We ran HISS on LaNiIn [P-62m] and found that its average DOS within approximately ±0.2 eV of the Fermi level is 0.668 states/eV per atom.
When ZnLaCa [No. 107] is calculated with SG4, the average DOS within approximately ±0.2 eV of the Fermi level is 0.902 states/eV per atom and the Fermi velocity averaged over the Fermi surface is 2.658 10⁵ m/s.
We ran hybrid DFT (HSE06) on the (10-10) surface of Zr3IrNi2Zn3 [P-62m] (6.1 Å film) and found that its average DOS within approximately ±0.2 eV of the Fermi level is 0.736 states/eV per atom.
We ran hybrid DFT (HSE06) on a slab cut parallel to the (110) plane of MnTaTi (about 11 Å thick, with V for the outermost Mn) and found that its average DOS within approximately ±0.2 eV of the Fermi level is 0.661 states/eV per atom.
When Pd2LaBaP2 [No. 164] is calculated with r²SCAN+SOC, the average DOS within approximately ±0.2 eV of the Fermi level is 0.246 states/eV per atom.
When the (100) surface of HfZrCN [I-4m2] (9.2 Å film) is calculated with hybrid DFT (HSE06), the average DOS within approximately ±0.2 eV of the Fermi level is 0.132 states/eV per atom.
When the ULaAs2 (110) surface [No. 123] (8.8 Å film) is calculated with PBEsol+D3(BJ), the average DOS within approximately ±0.2 eV of the Fermi level is 2.023 states/eV per atom, the spin polarization near the Fermi level is 80.20 % and the largest local spin magnetic moment μ_spin is 2.173 μB.
We ran DFT (r2SCAN) on the VTiC (110) surface [No. 109] (4.3 Å film) and found that its average DOS within approximately ±0.2 eV of the Fermi level is 0.618 states/eV per atom.
We ran DFT (LDA) on the Y2PTe (11-20) surface [No. 194] (8.1 Å film) and found that its average DOS within approximately ±0.2 eV of the Fermi level is 0.516 states/eV per atom.
When the (001) surface of Y6Ru5Ag [Immm] (21.5 Å film) is calculated with TASK, the average DOS within approximately ±0.2 eV of the Fermi level is 0.580 states/eV per atom.
When the Ga2Au4Y3 (110) surface [No. 12] (8.2 Å film) is calculated with hybrid DFT (HSE06), the average DOS within approximately ±0.2 eV of the Fermi level is 0.465 states/eV per atom.
When SnZr2 [No. 129] is calculated with SCAN+rVV10, the average DOS within approximately ±0.2 eV of the Fermi level is 0.735 states/eV per atom.
We ran DFT (r2SCAN) on the Al5Ir4Nb (101) surface [No. 123] (8.7 Å film) and found that its average DOS within approximately ±0.2 eV of the Fermi level is 0.392 states/eV per atom.
We ran DFT (r2SCAN) on a (110) film of Y8RuCu2 (about 10 Å thick (on the ordered crystal's own axes), with Gd for the outermost Y) and found that its average DOS within approximately ±0.2 eV of the Fermi level is 0.898 states/eV per atom, its spin polarization near the Fermi level is 8.26 % and its largest local spin magnetic moment μ_spin is 7.273 μB.
When the La6NO5 (010) surface [No. 12] (10.9 Å film) is calculated with BEEF-vdW, the average DOS within approximately ±0.2 eV of the Fermi level is 0.724 states/eV per atom.
We ran optB88-vdW on PdTi2Si2 [No. 127] and found that its average DOS within approximately ±0.2 eV of the Fermi level is 0.552 states/eV per atom.
When the (100) surface of BaScAu [P4/nmm] (12.0 Å film) is calculated with HSE12s+SOC, the average DOS within approximately ±0.2 eV of the Fermi level is 0.922 states/eV per atom.
We ran vdW-DF-C09 on Ba2MgAu [R3m] and found that its average DOS within approximately ±0.2 eV of the Fermi level is 0.721 states/eV per atom and its Fermi velocity averaged over the Fermi surface is 4.349 10⁵ m/s.
We ran DFT (PBEsol) on a slab cut parallel to the (010) plane of RuCs4O4 (about 13 Å thick (on the ordered crystal's own axes), with S for the outermost O) and found that its average DOS within approximately ±0.2 eV of the Fermi level is 0.360 states/eV per atom.
When the Cu3SrGe2 (110) surface [No. 12] (7.8 Å film) is calculated with WC, the average DOS within approximately ±0.2 eV of the Fermi level is 0.474 states/eV per atom.
When Y3ScAl4 [P4/mmm] is calculated with HSEsol, the average DOS within approximately ±0.2 eV of the Fermi level is 0.273 states/eV per atom.
We ran DFT (LDA) on the PtIr3 (110) surface [No. 123] (9.6 Å film) and found that its average DOS within approximately ±0.2 eV of the Fermi level is 1.282 states/eV per atom.
When the Pd2Sc3 (100) surface [No. 127] (7.3 Å film) is calculated with DFT (LDA), the average DOS within approximately ±0.2 eV of the Fermi level is 1.282 states/eV per atom.
When the (001) surface of MgNi4As2 [P42/mnm] (9.1 Å film) is calculated with OFR2, the average DOS within approximately ±0.2 eV of the Fermi level is 0.773 states/eV per atom.